With DFT (r2SCAN), we obtain for Pr2Ni5B4 in C2/m, No. 12 a ΔH_f of -0.47 eV/atom.